HSE06 gives Ti4Co7Ni (P2/m, no. 10) (at 10 GPa) a calculated band gap of 0.00 eV.